Computed values

Formula, Symmetry, Theory, Result
Y2MgVO6, "P2_1/c, #14", DFT-HSE06, calculated least direct gap 2.99 eV
UV2O6, "P4_2/mnm, #136", DFT-HSE06, calculated least direct gap 1.87 eV
CuAuIn2Se4, I-42m, DFT-HSE06, calculated least direct gap 0.23 eV; calculated band gap with spin-orbit coupling 0.17 eV; calculated least direct gap with spin-orbit coupling 0.17 eV
C3H4BN2Cl3, "P-1, #2", DFT-HSE06, calculated least direct gap 5.80 eV; calculated band gap with spin-orbit coupling 5.69 eV